With PBEsol, we obtain for WTiGeSi3 [P4/mmm] an electrical resistivity at 300 K of 19.5 uOhm cm.

With PBEsol, we obtain for TiNbSiC [P-6m2] (lattice fixed to that of TiNbGaC) an electrical resistivity at 300 K of 25.4 uOhm cm.

With r²SCAN, we obtain for Ta3TiMo2 [P4/mmm] an electrical resistivity at 300 K of 27.6 uOhm cm.

Calculations on ordered Ba0.5Sr0.5 [P63/mmc] with r²SCAN (remark: doubtful) yield an electrical resistivity at 300 K of 67.7 uOhm cm.

With PBEsol, we obtain for CuZnGe [F-43m] (lattice fixed to that of AuZnGe) an electrical resistivity at 300 K of 15.5 uOhm cm.

With PBEsol, we obtain for YNi2In [P63/mmc] an electrical resistivity at 300 K of 20.8 uOhm cm.

With r²SCAN, we obtain for ZrTiMoLi [F-43m] an electrical resistivity at 300 K of 29.0 uOhm cm.

With PBEsol, we obtain for HfTa2Nb3C6 [P4/mmm] an electrical resistivity at 300 K of 20.1 uOhm cm.

Calculations on Nb2O3 (niobium(III) oxide) [C2/c] with PBEsol (remark: doubtful) yield an electrical resistivity at 300 K of 68.1 uOhm cm.

Calculations on ZrZn [P4/mmm] with PBEsol (remark: doubtful) yield an electrical resistivity at 300 K of 30.3 uOhm cm.

With PBEsol, we obtain for ScZn3 [P63/mmc] an electrical resistivity at 300 K of 22.2 uOhm cm.

With PBEsol, we obtain for Nb4CN3 [Cmm2] an electrical resistivity at 300 K of 16.9 uOhm cm.

With PBEsol, we obtain for Hf2Zr2Al3 [P6/mmm] an electrical resistivity at 300 K of 28.1 uOhm cm.

With r²SCAN, we obtain for Hf2TaNbN4 [P3m1] an electrical resistivity at 300 K of 64.1 uOhm cm.

With r²SCAN, we obtain for Y2RhAgAl4 [Amm2] an electrical resistivity at 300 K of 34.7 uOhm cm.

Calculations on Ta3N2 [R-3c] with PBEsol yield an electrical resistivity at 300 K of 40.0 uOhm cm.

With r²SCAN, we obtain for Co2AlGe2 [P-3m1] (on the lattice of Co2AlSi2) an electrical resistivity at 300 K of 8.9 uOhm cm.

Calculations on Hf2ZrNbN4 [P3m1] with PBEsol yield an electrical resistivity at 300 K of 35.3 uOhm cm.

Calculations on α-yttrium trialuminide with r²SCAN yield an electrical resistivity at 300 K of 15.7 uOhm cm.

With r²SCAN, we obtain for CaPd3Ge [P4mm] an electrical resistivity at 300 K of 9.6 uOhm cm.

Calculations on LaIrSiP [P4/nmm] with r²SCAN yield an electrical resistivity at 300 K of 42.7 uOhm cm.

Calculations on HfTiZnGa [I-4m2] with r²SCAN yield an electrical resistivity at 300 K of 33.2 uOhm cm.

Calculations on Mo4GaGeC2 [P-6m2] with r²SCAN yield an electrical resistivity at 300 K of 37.7 uOhm cm.

Calculations on PtNiSi4 [R-3m] with PBEsol yield an electrical resistivity at 300 K of 18.4 uOhm cm.

Calculations on MgAu6In [P-6m2] with PBEsol yield an electrical resistivity at 300 K of 8.9 uOhm cm.

Calculations on Ti2MoSn [Cmcm] with PBEsol (remark: doubtful) yield an electrical resistivity at 300 K of 46.1 uOhm cm.

Calculations on Sc2SbSe [P4/mmm] with r²SCAN yield an electrical resistivity at 300 K of 35.1 uOhm cm.

With r²SCAN, we obtain for LaPt3B [P4mm] an electrical resistivity at 300 K of 8.6 uOhm cm.

Calculations on CuAuTe2 [P3m1] with r²SCAN yield an electrical resistivity at 300 K of 39.9 uOhm cm.

With r²SCAN, we obtain for Zr2CSn [R-3m] (lattice fixed to that of Ti2CSn) an electrical resistivity at 300 K of 13.0 uOhm cm.

With PBEsol, we obtain for Zr2NiSi2 [P4/mbm] an electrical resistivity at 300 K of 60.3 uOhm cm.

With PBEsol, we obtain for BaPdZnGa [R3m] an electrical resistivity at 300 K of 37.3 uOhm cm.